formula, symmetry, case, theory, formation energy [eV/atom]
Na7Ni3Al10O24, Amm2, -, r2SCAN, -2.47
GaNbMoO7, Cm, nonmagnetic calculation, r²SCAN+rVV10, -2.32
Ba2Co6Pt3O14, R-3m, -, r²SCAN+U, -1.29
ScRuN, P3, -, r2SCAN, -1.33
Cr4Sb2P3, P2_1, -, r²SCAN+rVV10, -0.33
SrLa2CoO6, P-1, -, r²SCAN+U, -2.81
Mg2Co6C, Fm-3m, -, PBEsol, 0.03
InNbO4, Pnc2, -, r2SCAN, -2.49
rhombohedral BiFeO3, R3c, -, HSE06, -1.42
Rb2TiNbSe4, P3m1, -, r²SCAN+rVV10, -1.27
SnSi6, P-3m1, -, r2SCAN, 0.05
Al2Nb6O11, P-3m1, nonmagnetic calculation, r²SCAN+U, -2.82
CrHf3N5, P-1, -, r2SCAN, -1.60
TeSe2, P-3m1, -, r²SCAN+D4, 0.01
SrCoMoN3, C2/m, -, r2SCAN, -0.52
Ba2Mg(NH2)6, R-3, -, r2SCAN, -0.58
SrMnO(BO3), Pnma, -, r²SCAN+U, -2.75
LiGaSiSe4, I222, -, HSEsol, -0.75
Ag2HfTiO5, Cmm2, -, r2SCAN, -2.36
FeRhO2(SO4), P2_1/c, -, r²SCAN+U+rVV10, -1.36
Tl2Cd3Te4, C2/c, -, r²SCAN+rVV10, -0.41
Cu2ZrO5, Fdd2, -, r2SCAN, -1.69
TiSiOF6, P2_1/c, -, r²SCAN+rVV10, -3.48
LiMgIrH6, P-31c, -, r2SCAN, -0.39
BiSi2O4, C2, -, r²SCAN+rVV10, -2.57
B2Sb, C2/m, nonmagnetic calculation, r²SCAN+rVV10, -0.01
HoMnFeSi2, Cccm, -, r2SCAN, -0.61
ZnSn2SiO5, P2_12_12_1, -, r²SCAN+rVV10, -1.97
GaP3N6, P2_1/c, -, r²SCAN+rVV10, -0.59
ZnMnCrTe3, P1, -, r²SCAN+rVV10, -0.38
YNiNbO5, C2/c, -, r²SCAN+U, -2.91
Cs2RuH8, C2/c, -, r2SCAN, -0.27